Calculated properties

According to DD-RSH-CAM, a nitrogen substitutional on oxygen (N_O) (site 3 of 5) in monoclinic Lu2TiSiO7 (Cm) (1 out of 21) has a theoretical energy of the lowest unoccupied state relative to the highest occupied state of 4.132 eV, a cell spin magnetic moment of 1 Bohr magnetons and a largest local spin magnetic moment μ_spin of 0.601 Bohr magnetons.
According to DD-r2SCANH, triclinic NaYP2S6 (P-1) has a theoretical largest eigenvalue gap in the neighborhood of the Fermi level of 4.208 eV and a theoretical energy of the lowest unoccupied state relative to the highest occupied state of 4.208 eV.
According to PET-MAD-S 1.6 (machine-learned potential), the (110) surface of LaZnSi (I41md) (4.5 Å film) has an E_surf of 1.21 J m⁻².
According to PBEsol+SOC, tetragonal DyMn2Ge2(100) surface (I4/mmm) (7.8 Å thick film) has an E_surf of 1.86 J m⁻².
At the r2SCAN+rVV10 level, monoclinic HfZr6Ti5Fe2Se4 (Cm) shows a volume of 17.6 Å3/atom.
At the PBEsol+D3(BJ) level, the (001) surface plane of orthorhombic KCN (potassium cyanide) (Pmmn) (15.8 Å thick film) shows an ionization potential of 6.35 eV.
At the HSE06 level, monoclinic InSnI3(110) surface (C2/m) (12.9 Å thick film) shows a theoretical Eg (direct) of 2.436 eV.
According to HSE06, the (100) surface of Ti2CoIn (C2/m) (6.2 Å film) has a vacuum work function of 3.12 eV.
According to optB88-vdW, hexagonal Pd6Sb2P(10-10) surface (P-62m) (6.0 Å thick film) has a density of electronic states g(E) within roughly 0.2 eV on either side of the Fermi level of 0.400 states/eV per atom.
At the HSE06 level, Ta3NbC4 (R-3m) shows an E_f of -0.74 eV per atom.
At the r2SCAN level, a neutral copper interstitial defect (Cu_i) in rhombohedral GeSi13 (R3) (silicon-rich, 28 atoms/cell) shows a defect formation energy of 1.72 eV.
At the HSE06 level, orthorhombic inverse perovskite Sr3SiO(100) surface (3.5 Å thick film) shows an electron affinity of 2.21 eV.